Simulation summary

Li<sub>2</sub>BaAsP (space group No. 42)
functional: HSE06
energy of mixing from Li2BaAs2 and Li2BaP2 in the I4/mmm structure: 8.607 meV/atom